Calculated properties

r²SCAN run on Mn₂BiTe (manganese bismuth telluride) in No. 187 finished: occupation n_3d per Mn atom = 5.5, Mn 3d-band center vs. EF (occupied states) = -3.58 eV, occupation n_6s per Bi atom = 1.9, Bi 6s-band center vs. EF (occupied states) = -10.99 eV, occupation n_6p per Bi atom = 3.9, Bi 6p-band center vs. EF (occupied states) = -2.57 eV
r2SCAN+rVV10 run on CsAgPaS3 in Cmcm finished: occupation n_5p per Cs atom = 6.0, centre of gravity of the occupied Cs 5p states with respect to the top of the valence band = -9.35 eV, occupation n_4d per Ag atom = 9.7, centre of gravity of the occupied Ag 4d states with respect to the top of the valence band = -5.09 eV, occupation n_6d per Pa atom = 2.4, occupation n_5f per Pa atom = 1.9
r²SCAN run on Bi₂CdO₂Se₂ in No. 137 finished: occupation n_2p per O atom = 4.9, centre of gravity of the occupied O 2p states with respect to the top of the valence band = -3.79 eV, occupation n_4p per Se atom = 5.0, centre of gravity of the occupied Se 4p states with respect to the top of the valence band = -1.70 eV
r²SCAN run on Y₆Ni₂Ge (yttrium nickel germanide) in No. 71 finished: occupation n_4d per Y atom = 2.1, Y 4d-band center vs. EF (occupied states) = -1.64 eV, occupation n_3d per Ni atom = 8.9, Ni 3d-band center vs. EF (occupied states) = -2.10 eV, occupation n_4s per Ge atom = 1.4, Ge 4s-band center vs. EF (occupied states) = -8.56 eV
r²SCAN run on intermetallic Ti₅Ni₆Zn in No. 71 finished: occupation n_3d per Ti atom = 3.0, Ti 3d-band center vs. EF (occupied states) = -2.44 eV, occupation n_3d per Ni atom = 8.8, Ni 3d-band center vs. EF (occupied states) = -2.51 eV, occupation n_3d per Zn atom = 9.9, Zn 3d-band center vs. EF (occupied states) = -7.26 eV
r²SCAN run on intermetallic Y₅RuSn₂ in No. 62 finished: occupation n_4d per Y atom = 2.0, Y 4d-band center vs. EF (occupied states) = -1.80 eV, occupation n_4d per Ru atom = 7.6, Ru 4d-band center vs. EF (occupied states) = -2.05 eV, occupation n_5s per Sn atom = 1.3, Sn 5s-band center vs. EF (occupied states) = -7.47 eV
r2SCAN+U run on Sr3MnSn2O9 in P-3m1 finished: occupation n_3d per Mn atom = 4.8, centre of gravity of the occupied Mn 3d states with respect to the top of the valence band = -3.95 eV, occupation n_5s per Sn atom = 0.5, centre of gravity of the occupied Sn 5s states with respect to the top of the valence band = -7.06 eV, occupation n_5p per Sn atom = 0.9, centre of gravity of the occupied Sn 5p states with respect to the top of the valence band = -4.23 eV
r²SCAN run on La5Sn2Si2 in Cmce finished: occupation n_5d per La atom = 2.0, La 5d-band center vs. EF (occupied states) = -1.80 eV, occupation n_4f per La atom = 0.1, La 4f-band center vs. EF (occupied states) = -1.19 eV, occupation n_5s per Sn atom = 1.4, Sn 5s-band center vs. EF (occupied states) = -6.84 eV
r²SCAN run on Ti₃TaN (titanium tantalum nitride) in No. 221 finished: occupation n_3d per Ti atom = 2.8, Ti 3d-band center vs. EF (occupied states) = -1.76 eV, occupation n_5d per Ta atom = 4.1, Ta 5d-band center vs. EF (occupied states) = -1.33 eV, occupation n_2p per N atom = 4.2, N 2p-band center vs. EF (occupied states) = -4.99 eV
r²SCAN run on intermetallic CaMgZn in No. 129 finished: occupation n_3d per Zn atom = 10, Zn 3d-band center vs. EF (occupied states) = -7.27 eV
r²SCAN run on BiAsO₃ in No. 14 finished: occupation n_6s per Bi atom = 1.8, centre of gravity of the occupied Bi 6s states with respect to the top of the valence band = -8.85 eV, occupation n_6p per Bi atom = 1.4, centre of gravity of the occupied Bi 6p states with respect to the top of the valence band = -4.08 eV, occupation n_4s per As atom = 1.2, centre of gravity of the occupied As 4s states with respect to the top of the valence band = -7.14 eV
r²SCAN run on Cs₂PbZnO₄ (cesium lead zinc oxide) in No. 82 finished: occupation n_5p per Cs atom = 5.9, centre of gravity of the occupied Cs 5p states with respect to the top of the valence band = -7.31 eV, occupation n_6s per Pb atom = 1.0, centre of gravity of the occupied Pb 6s states with respect to the top of the valence band = -6.81 eV, occupation n_6p per Pb atom = 1.0, centre of gravity of the occupied Pb 6p states with respect to the top of the valence band = -2.81 eV